optB88-vdW run on NbMoS2Se2 (space group P-6m2), neutral Mo vacancy, 24-atom cell, from the pure elements (remark: doubtful: it includes the strain energy of another functional's geometry) finished: defect formation energy = 4.61 eV
PBEsol run on W2MoN3 (space group R32, no. 155), V(N)× center, 24-atom supercell, elemental reference states finished: defect formation energy = 0.32 eV
r2SCAN run on Pt3Ni5Si8 (space group Cm, no. 8), V(Ni)× center (site 4 of 4), 32-atom supercell, elemental reference states (remark: doubtful: it includes the strain energy of another functional's geometry) finished: defect formation energy = 1.62 eV
PBE+D3(BJ) run on In6Se5S (space group P1), neutral Li interstitial, 36-atom cell, from the pure elements (remark: doubtful) finished: defect formation energy = -0.70 eV
AM05 run on chalcopyrite zinc germanium diarsenide, V(Zn)× center, 32-atom supercell, elemental reference states (remark: doubtful: it includes the strain energy of another functional's geometry) finished: defect formation energy = 1.48 eV
PBE run on MnB2 (manganese diboride) (space group P6/mmm, no. 191), V(B)× center, 24-atom simulation cell, Mn-rich chemical potentials (remark: not the ground state) finished: defect formation energy = -0.01 eV
PBEsol run on CdHg2SeTe2 (space group P3m1, no. 156), V(Hg)× center (next to 1 Se and 3 Te), 24-atom supercell, elemental reference states finished: defect formation energy = 1.63 eV
PBE run on Cd3Zn3TeS2Se3 (space group P31m, no. 157), Te(Cd)× center, 36-atom supercell, elemental reference states finished: defect formation energy = 2.81 eV
r2SCAN+D3(BJ) run on ordered MoS1.5Te0.25Se0.25 (space group Cm, no. 8), S(Mo)× center (site 4 of 4), 24-atom supercell, elemental reference states finished: defect formation energy = 5.35 eV
PBEsol run on In4GaAlN6 (space group P3m1, no. 156), V(In)× center (site 3 of 4), 36-atom supercell, elemental reference states (remark: doubtful) finished: defect formation energy = 6.20 eV
AM05 run on LaYTe6, V(Te)× center (next to 2 La and 4 Te) in a sheet, 32-atom supercell, elemental reference states (remark: doubtful: it includes the strain energy of another functional's geometry) finished: defect formation energy = 0.69 eV
PET-OMat-S (machine-learned potential) run on TiAlC2 (space group R-3m, no. 166), Ti(Al)× center, 28-atom supercell, elemental reference states finished: defect formation energy = -2.82 eV